Simulation summary

ZnMnTeSe (R3m) | r2SCAN+rVV10 | bulk modulus B 53 GPa
cubic BiCu3Ni4O12 (Im-3) | r2SCAN+U | R at λ = 450 nm 27 % | R at λ = 550 nm 28 % | R at λ = 633 nm 32 % | R at λ = 650 nm 32 %
rhombohedral Sr3Ag2 (R-3) | r2SCAN | Vzz at the Ag nucleus -4.44 ×10²¹ V/m² | EFG asymmetry parameter η at the Ag site 0.77
orthorhombic KAgCr2O7 (Pnma) | r2SCAN | hole effective mass along [010] 0.52 m_0 | a-axis hole effective mass 15 m_0
rhombohedral Sc3Ni8Pt (R3m) | r2SCAN | average QTAIM atomic volume of Sc 10.2 Å³ | average QTAIM atomic volume of Ni 13.2 Å³ | average QTAIM atomic volume of Pt 20.1 Å³
orthorhombic Sc2Rh3Pt3 (Pmmm) | r2SCAN | Vzz at the Sc nucleus 0.22 ×10²¹ V/m² | EFG asymmetry parameter η at the Sc site 0.60 | magnitude of the Sc quadrupole coupling constant 1.17 MHz | maximum scandium nuclear quadrupole resonance (NQR) frequency 0.241 MHz
tetragonal ScZr2Si2 (P4/mbm) | r2SCAN | interband imaginary permittivity ε″ at 3 eV 14 | interband imaginary permittivity ε″ at 5 eV 10
Na2CaThF8 (I-4m2) | r2SCAN shifted to the HSE06 gap | refractive index in the long-wavelength limit 1.47 | ε_inf 2.15 | RI at 589 nm 1.47 | static electronic birefringence 0.005 | birefringence at 589 nm 0.005 | Abbe number (νd) 93
orthorhombic Y2Au4Zn5 (Fmmm) | r2SCAN | R at λ = 450 nm 52 % | R at λ = 550 nm 61 % | R at λ = 633 nm 65 % | R at λ = 650 nm 66 %
orthorhombic Mg2Pd3Hg (Cmmm) | r2SCAN | E_form -0.58 eV atom⁻¹
trigonal TlPdScCl6 (P312) | r2SCAN+rVV10 | conduction-band density-of-states effective mass 9.1 m_0 | effective density of states in the conduction band at 300 K 6.9e+20 per cm³ | CB1–CB2 separation within the CBM spin channel 0.01 eV | hole effective mass 3.6 m_0 | effective hole mass for density of states calculations 4.6 m_0 | valence-band effective DOS at 300 K 2.5e+20 per cm³
monoclinic KTlSiSeS2 (C2/m) | r2SCAN+rVV10 | Vzz at the Si nucleus -2.56 ×10²¹ V/m² | EFG asymmetry parameter η at the Si site 0.89 | Vzz at the Se nucleus 23.8 ×10²¹ V/m² | EFG asymmetry parameter η at the Se site 0.12